Crystal; Case; Theory; Remark; Result
amorphous SiO2 with 4.1 OH per nm²; "reaction O-H* + RuO4 → O-RuO3(OH)* at a full inhibitor layer of butylphosphonic acid (bound by BuPO3H2 + OH* → PC4H10O3* + H2O; 3.4 per nm²), less one molecule per cell,, 1.45 nm² cell"; optB88-vdW//r²SCAN+rVV10; "not checked against measurements; an unconfirmed saddle; one patch of a glass that a learned potential made; the slab has a lower form"; "transition-state energy (relative to the separated reactants) 0.65 eV; activation barrier (from the adsorbed state) 1.43 eV; shift of the transition-state energy by the inhibitor (inhibited less uninhibited surface, each at its best site) 0.11 eV"
pristine Ru(0001); "reaction Ta(NMe2)5 → C10H29N5Ta* + H* (by C-H scission; Ta(NMe2)5 = pentakis(dimethylamido)tantalum) at a full inhibitor layer of (dimethylamino)trimethylsilane (bound by SiMe3(NMe2) → SiC5H14N* + ½ H2; 1.9 per nm²), less one molecule per cell,, cell footprint 1.57 nm²"; rev-vdW-DF2//r²SCAN+rVV10; not checked against measurements; "transition-state energy (relative to the separated reactants) -0.33 eV; activation barrier (from the adsorbed state) 0.84 eV; shift of the transition-state energy by the inhibitor (inhibited less uninhibited surface, each at its best site) 1.13 eV; reaction energy (from the separated reactants to the adsorbed products) -1.34 eV"
amorphous Si3N4 with 4.3 NH2 and 4.3 NH per nm²; "reaction Mo(CO)6 → MoC6O6(NH2)* (in which the surface's Si-N bond parts, with what it took from the surface in brackets) at a full inhibitor layer of acetic acid (bound by AcOH + NH2* → C2H3O2* + NH3; 4.3 per nm²), 1.16 nm² cell"; optB88-vdW//r²SCAN+rVV10; "not checked against measurements; its edge-sharing tetrahedra may be unusually reactive; one patch of a glass that a learned potential made; the slab has a lower form"; "transition-state energy (relative to the separated reactants) 0.96 eV; activation barrier (from the adsorbed state) 1.73 eV; shift of the transition-state energy by the inhibitor (inhibited less uninhibited surface, each at its best site) 0.05 eV; reaction energy (from the separated reactants to the adsorbed products) -0.62 eV"
a-Al2O3 slab with 7.2 surface OH per nm²; reaction O-H* + Mo(NMe2)4 → O-Mo(NMe2)3* + HNMe2 (Mo(NMe2)4 = tetrakis(dimethylamido)molybdenum), cell footprint 1.11 nm²; rev-vdW-DF2//r²SCAN+rVV10; "r2SCAN+rVV10 missed its lab check on barriers; a lower path may exist; a structure isn't fully relaxed; one patch of a glass that a learned potential made; the slab has a lower form"; transition-state energy (relative to the separated reactants) -0.90 eV
a-HfO2 slab with 6.7 surface OH per nm²; "reaction Hf(NMe2)4 → HfC8H24N4(H)* (in which the surface's O-H bond parts, with what it took from the surface in brackets; Hf(NMe2)4 = tetrakis(dimethylamido)hafnium) at a full inhibitor layer of (diethylamino)trimethylsilane (bound by SiMe3(NEt2) + H* → SiC3H9* + C4H11N; 2.5 per nm²), less one molecule per cell,, cell footprint 1.19 nm²"; ωB97M-V//r²SCAN+rVV10; "not checked against measurements; one patch of a glass that a learned potential made"; "transition-state energy (relative to the separated reactants) -0.72 eV; activation barrier (from the adsorbed state) 0.43 eV; shift of the transition-state energy by the inhibitor (inhibited less uninhibited surface, each at its best site) 1.92 eV"